## ScRhGaAl4 in P4/mmm
DFT (r2SCAN) results
density of states within about 0.2 eV of the Fermi level: 0.262 states/eV per atom
shear modulus (Hill average): 70.90 GPa
Young's modulus (Hill average): 174.6 GPa
elastic constant C11: 224.5 GPa
elastic constant C12: 36.69 GPa
elastic constant C13: 62.03 GPa

## Ta5Mn4Co in P4/mmm
hybrid DFT (HSE06) results
density of states within about 0.2 eV of the Fermi level: 0.210 states/eV per atom
spin polarisation near the Fermi level: 22.58 %
largest spin moment on one atom: 1.874 μB

## β-chromium heminitride in P-31m, No. 162
DFT (PBEsol) results
density of states within about 0.2 eV of the Fermi level: 1.013 states/eV per atom
shear modulus (Hill average): 157.2 GPa
Young's modulus (Hill average): 404.4 GPa
elastic constant C11: 521.3 GPa
elastic constant C12: 172.8 GPa
elastic constant C13: 251.6 GPa
experiment: Young's modulus = 313.8 GPa (hexagonal)

## NbO6Pb2Ta in P4/mmm, No. 123, under an applied pressure of 12 GPa
DFT (PBEsol) results
density of states within about 0.2 eV of the Fermi level: 0.392 states/eV per atom

## Ru3B2 in Imma
DFT (r2SCAN) results
density of states within about 0.2 eV of the Fermi level: 0.726 states/eV per atom

## HHoSe in P-6m2, No. 187
DFT (r2SCAN) results
remark: not the ground state
density of states within about 0.2 eV of the Fermi level: 1.723 states/eV per atom
mean Fermi velocity: 0.507 10⁵ m/s
spin polarisation near the Fermi level: -95.61 %
largest spin moment on one atom: 3.818 μB

## Bi2NiSc in P4/nmm, No. 129, using the GdNiBi2 cell parameters
DFT (PBEsol) results
density of states within about 0.2 eV of the Fermi level: 0.648 states/eV per atom

## NpH2 in Fm-3m
r2SCAN+SOC results
remark: not the ground state
density of states within about 0.2 eV of the Fermi level: 0.757 states/eV per atom
largest spin moment on one atom: 3.263 μB
largest orbital moment on one atom, in size: 1.465 μB